When the neutral Cl_Br defect in a sheet of ZrBrCl (supercell of 36 atoms) is calculated with optB86b-vdW (remark: doubtful), the E_vac − E_CBM is 3.22 eV. When the (11-20) surface of Sr2CuO2Br (space group R-3m) (8.0 Å film) is calculated with HSEsol, the E_vac − E_CBM is 1.41 eV. We ran DFT-HSE06 on a nanosheet of TeSe2 and found that its E_vac − E_CBM is 5.07 eV. When the Si4C3Ge(010) surface (space group Pmc21) (11.3 Å thick) is calculated with HSE12, the E_vac − E_CBM is 4.36 eV. When the (010) surface of MgPb3S3Se (space group Cm) (6.1 Å film) is calculated with r2SCAN+rVV10, the E_vac − E_CBM is 4.05 eV. When the (001) surface of GeSi3 (space group Pmmn) (21.9 Å film, hydrogen-capped) is calculated with DFT (LDA) (remark: doubtful: the cell isn't fully relaxed), the E_vac − E_CBM is 4.14 eV. When the In5NP4(11-20) surface (space group R3m) (4.0 Å thick) is calculated with DFT-HSE06, the E_vac − E_CBM is 3.47 eV. When a nanosheet of HfTiSnS6 (space group Cm) (3-layer) is calculated with HSE06+D3(BJ) (remark: doubtful), the E_vac − E_CBM is 5.60 eV. When the Pb2SnSeTe2(11-20) surface (space group P3m1) (4.4 Å thick) is calculated with SCAN, the E_vac − E_CBM is 3.54 eV. When the Hg2ZnTe3(11-20) surface (space group P3m1) (9.0 Å thick) is calculated with OFR2, the E_vac − E_CBM is 4.03 eV. We ran DFT-r2SCAN on the KNaMoO2F4(100) surface (space group P4/nmm) (9.0 Å thick) and found that its E_vac − E_CBM is 5.25 eV. We ran TASK on the KAgC2(110) surface (space group P4/mmm) (6.0 Å thick) and found that its E_vac − E_CBM is 1.20 eV. We ran DFT-r2SCAN on a nanosheet of VSe2H and found that its E_vac − E_CBM is 4.37 eV. We ran DFT-HSE06 on the CsAcS2(11-20) surface (space group R3m) (8.8 Å thick) and found that its E_vac − E_CBM is 1.38 eV. We ran DFT (LDA) on the MgCd3SeTe3(11-20) surface (space group P3m1) (11.3 Å thick) and found that its E_vac − E_CBM is 4.10 eV. When the NaO(110) surface (space group Cmce) (10.7 Å thick) is calculated with DFT-PBEsol, the E_vac − E_CBM is 1.25 eV.